DFT results

Crystal & Symmetry & Case & Functional & Remark & Substitution energy [eV] \\
\hline
CuNiP & F-43m & Zn dopant on a Ni site (Zn$_{\mathrm{Ni}}$), 1 of 8 replaced & mBEEF & doubtful: it includes the strain energy of another functional's geometry & 0.60 \\